Computed values

Formula	Symmetry	Case	Functional	Remark	Result
InGa5P3Sb3	P3m1	-3% equibiaxial strain in (11-20)	DFT (PBEsol)	without LO-TO splitting	highest zone-center phonon frequency 366 cm⁻¹
CaRuO4	I4_1/a	+1% (001) biaxial strain, out-of-plane dimension fixed	DFT (PBEsol)	-	lowest optical phonon at the zone centre (negative if imaginary) 62.82 cm⁻¹